KNbF6 (potassium hexafluoroniobate(V)) (Fm-3m, #225) was studied in DFT (r2SCAN), where its ion-clamped dielectric constant (r²SCAN) equals 1.72.
H1 Hf1 N1 O1 (Pnma, #62) was studied in DFT (r2SCAN), where its ion-clamped dielectric constant (r²SCAN) equals 5.13.
Au3 Cs1 S2 (R-3m, #166) was studied in DFT (r2SCAN), where its ion-clamped dielectric constant (r²SCAN) equals 4.64.
K2SnF6 (P21/c) was studied in DFT (r2SCAN), where its ion-clamped dielectric constant (r²SCAN) equals 1.78.
Within DFT (r2SCAN), Cs1 Pa1 S3 (Pm-3m, #221) is found to have an ion-clamped dielectric constant (r²SCAN) of 7.38.
RbNaSiF6 (F-43m) was studied in DFT (r2SCAN), where its ion-clamped dielectric constant (r²SCAN) equals 1.83.
Si2O3(OH)2·2H2O (Fdd2, #43) was studied in DFT (r2SCAN), where its ion-clamped dielectric constant (r²SCAN) equals 2.03.
Within DFT (r2SCAN), α-pentalithium gallate is found to have an ion-clamped dielectric constant (r²SCAN) of 2.86.
Na1 P1 Zn1 (P4/nmm, #129) was studied in DFT (r2SCAN), where its ion-clamped dielectric constant (r²SCAN) equals 7.86.
Ba1 Cu7 K3 S6 (C2/m, #12) was studied in DFT (r2SCAN), where its ion-clamped dielectric constant (r²SCAN) equals 7.08.
Within DFT (r2SCAN), Na4HgAs2 (Immm) is found to have an ion-clamped dielectric constant (r²SCAN) of 5.64.
F6 Li1 Na1 Pb2 (Fm-3m, #225) was studied in DFT (r2SCAN), where its ion-clamped dielectric constant (r²SCAN) equals 3.47.
NaAlO2 (P3121) was studied in DFT (r2SCAN), where its ion-clamped dielectric constant (r²SCAN) equals 2.50.
Within DFT (r2SCAN), Ag1 As4 In1 Si2 (I-4, #82) is found to have an ion-clamped dielectric constant (r²SCAN) of 13.59.
Bi1 Cl12 Cs4 Sb1 (P4/mmm, #123) was studied in DFT (r2SCAN), where its ion-clamped dielectric constant (r²SCAN) equals 3.51.
Within DFT (r2SCAN), corderoite (Hg3S2Cl2) is found to have an ion-clamped dielectric constant (r²SCAN) of 4.94.
F6 In1 Pa1 (Cmme, #67) was studied in DFT (r2SCAN), where its ion-clamped dielectric constant (r²SCAN) equals 3.16.
Within DFT (r2SCAN), Hg2SO4 (mercurous sulphate) (P2/c, #13) is found to have an ion-clamped dielectric constant (r²SCAN) of 3.79.
Within DFT (r2SCAN), Na5InO4 (Pmmn) is found to have an ion-clamped dielectric constant (r²SCAN) of 2.92.
Within DFT (r2SCAN), MgS2O7 (magnesium disulfate) (P-1, #2) is found to have an ion-clamped dielectric constant (r²SCAN) of 2.23.
LiBO2 (lithium metaborate) (Pna21, #33) was studied in DFT (r2SCAN), where its ion-clamped dielectric constant (r²SCAN) equals 2.79.
Within DFT (r2SCAN), Hg3 Rb2 Se4 (Ibam, #72) is found to have an ion-clamped dielectric constant (r²SCAN) of 5.65.
Cs3 S4 Ta1 (Pnma, #62) was studied in DFT (r2SCAN), where its ion-clamped dielectric constant (r²SCAN) equals 3.49.
Au2 Cl1 I1 (I41md, #109) was studied in DFT (r2SCAN), where its ion-clamped dielectric constant (r²SCAN) equals 5.16.